compound  space group  case  functional  remark  result  observed
WS2  -  sheet, -1% biaxial strain in its plane  GGA-PBEsol  -  energy relative to the unstrained cell 3.517 meV/atom; mean in-plane stress, positive in tension -2.011 N/m  -
Zr5Al2C3  R-3m  [11-20] axis strained uniaxially by -3%  GGA-PBEsol  -  density of states within about 0.2 eV of the Fermi level 0.320 states/eV per atom; energy relative to the unstrained cell 13.20 meV/atom; uniaxial stress, positive in tension -8.746 GPa  -
ZrNb4C2N3  R-3m  -  GGA-PBE  -  volume 11.3 Å³/atom  -
Mg2In2O5  C2/m  -  SevenNet-l3i5+D3(BJ) (machine-learned potential)  -  bulk modulus 121 GPa  -
GaInO3  Cm  -  DFT-LDA  -  electron effective mass 0.17 m_e  -
CrVO3F  Cmcm  -  PBE+U  -  formation energy -2.56 eV/atom  -
thortveitite-type yttrium pyrosilicate  -  -  B3LYP  -  theoretical band gap 6.85 eV  -
CaC2-III  C2/m  -  DFT-LDA  doubtful: it includes the strain energy of another functional's geometry  formation energy 0.11 eV/atom  CaC2 (C11, I4/mmm): formation enthalpy = -59.8 kJ/mol (298 K)
ordered Na0.5Li0.5NbO3  R3  biaxially strained by +1.6% in the (11-20) plane  GGA-PBE  -  theoretical band gap 3.13 eV  -
ordered Si1.5Ge0.5C  P3m1  at 8 gigapascals  GGA-PBEsol  -  change in volume -4.248 %  -
In2HfGeO7  Cm  -  HSE06@PBE  -  theoretical smallest direct gap 4.137 eV  -
ordered AlP0.5Sb0.5  R3m  biaxially strained by -0.8% in the (0001) plane  GGA-PBE  -  theoretical band gap 0.45 eV  -
ordered Mo0.5W0.5STe  P-6m2  biaxially strained by +0.75% in the (0001) plane  MACE-MPA-0+D3(BJ) (machine-learned potential)  -  lowest optical phonon at the zone centre (negative if imaginary) 15.68 cm⁻¹  -
CsCl-type MgSc  -  [110] axis strained uniaxially by -1%  DFT-LDA  -  volume 21.5 Å³/atom  -
La2TiO5  Pnma  -3% uniaxial strain along [100]  PET-OMat-S (machine-learned potential)  -  energy relative to the unstrained cell 4.665 meV/atom; uniaxial stress, positive in tension -3.027 GPa  -
HfZrO4  I41/a  +1.5% biaxial strain in the (001) plane  SevenNet-l3i5 (machine-learned potential)  -  energy relative to the unstrained cell 8.575 meV/atom; mean in-plane stress, positive in tension 7.832 GPa  -